First-principles data

compound; symmetry; case; functional; remark; isotropic ⁷³Ge hyperfine coupling a [MHz]; axial ⁷³Ge hyperfine coupling b (A∥ = a + 2b) [MHz]
α-quartz GeO₂; -; Al atom occupying a Ge lattice site (AlGe), charge +1, spin 1, about C2 symmetry, nucleus: Ge with 4 O at 1.72 to 1.75 Å, 3.76 Å from the atom with the most spin, mean of 2 alike; hybrid DFT (HSE06); the isotropic part lacks core polarization; 1.01; -0.07
Ge; -; substitutional Cr atom (CrGe), at the measured lattice, charge -1, spin 3/2, about C3v symmetry, nucleus: Ge with 3 Ge at 2.42 to 2.46 Å and 1 Cr at 2.46 Å, 2.46 Å from the atom with the most spin, mean of 3 alike; hybrid DFT (HSE06); "may be spin-contaminated; sensitive to the k-mesh; the isotropic part lacks core polarization"; 31.8; 2.47
bixbyite Y₂O₃; -; Ge-vacancy pair (GeY–VY), charge -1, spin 1/2, on the Y site with 6 O at a mean 2.28 Å and the Y site with 6 O at a mean 2.28 Å, about C1 symmetry, nucleus: Ge with 4 O at 1.76 to 1.81 Å, part of the defect, 2.85 Å from the atom with the most spin; r2SCAN on HSE06 geometries; "this charge is never the stable one; the isotropic part lacks core polarization"; 1.90; 0.08
zinc-blende SiGe; F-43m; Co on Si's site, an ordered alloy, charge 0, spin 1/2, about C3v symmetry, nucleus: Ge with 1 Co at 2.35 Å and 3 Si at 2.40 Å, 2.35 Å from the atom with the most spin; PBEsol on HSE06 geometries; "another electronic state than HSE06's; may be spin-contaminated; the isotropic part lacks core polarization"; -34.5; -5.02